ωB97M(2) with measured sublimation enthalpies run on the reaction Rh(acac)(CO)2(g) + 3 HCOOH(g) → Rh(s) + 10 CO(g) + 13/2 H2(g), acac: acetylacetonate (remark: the same calculation in ωB97M-V missed its lab check) finished: heat of reaction at 298 K (ΔH) = 7.34 eV
CCSD(T) with measured sublimation enthalpies run on net deposition reaction WF6 (g) + 3⁄2 CH3OH (g) -> W (s) + 3⁄2 CO (g) + 6 HF (g) finished: heat of reaction at 298 K (ΔH) = 3.17 eV
CCSD(T) with measured sublimation enthalpies and rev-vdW-DF2's formation energy of the solid run on reaction Al(CH3CH(CH2)CH3)3(g) + Ru(EtCp)2(g) → RuAl(s) + 3 CH3C(CH2)CH3(g) + 14/3 CH3CCH(g) + 7/6 H2(g) finished: heat of reaction at 298 K (ΔH) = 8.64 eV
CCSD(T) with measured sublimation enthalpies run on reaction NiCp2(g) + 10 H2O2(g) → Ni(s) + 10 CO2(g) + 15 H2(g) finished: heat of reaction at 298 K (ΔH) = -29.37 eV
ωB97M(2) with measured sublimation enthalpies and rev-vdW-DF2's formation energy of the solid run on reaction Ni(iPr-dad)2(g) + Si2H6(g) → NiSi2(s) + 2 iPr-dad(g) + 3 H2(g), iPr-dad: 1,4-diisopropyl-1,4-diazabutadiene (remark: the same calculation in ωB97M-V missed its lab check) finished: heat of reaction at 298 K (ΔH) = -1.07 eV
CCSD(T) with measured sublimation enthalpies run on reaction Ir(C2H4)2(acac)(g) + 1.528 B2H6(g) → Ir(s) + 1/2 Hacac(g) + 11/6 CH3CHCH2(g) + CO(g) + 55/18 BH3(g), Hacac: acetylacetone (enol), acac: acetylacetonate finished: heat of reaction at 298 K (ΔH) = 2.42 eV
ωB97M-V with measured sublimation enthalpies run on reaction Cu(P(CH3)3)Cp(g) + [Al(CH3)2Cl]2(g) → Cu(s) + AlCp(g) + Al(CH3)Cl2(g) + P(CH3)3(g) + 3 CH3(g) (remark: this method missed its lab check) finished: heat of reaction at 298 K (ΔH) = 7.14 eV
CCSD(T) with measured sublimation enthalpies run on reaction Pt(MeCp)(CH3)3(g) + CH3CH2OH(g) → Pt(s) + cyclo[C(CH2)CHCHCHCH](g) + CH3CHO(g) + 3 CH4(g) finished: heat of reaction at 298 K (ΔH) = -1.30 eV
CCSD(T) with measured sublimation enthalpies and rev-vdW-DF2's formation energy of the solid run on the reaction Sc(Me-amd)Cp2(g) + 4 SiH2I2(g) → ScSi(s) + 3 SiI2(g) + 6 C2H2(g) + 2 HCN(g) + 13/2 H2(g) + 2 I(g), Me-amd: N,N'-dimethylacetamidinate finished: heat of reaction at 298 K (ΔH) = 24.47 eV
ωB97M-V with measured sublimation enthalpies and rev-vdW-DF2's formation energy of the solid run on reaction MoOCl4(g) + 3 SiH4(g) → MoSi2(s) + SiCl4(g) + 5 H2(g) + H2O(g) (remark: this method missed its lab check) finished: heat of reaction at 298 K (ΔH) = -6.20 eV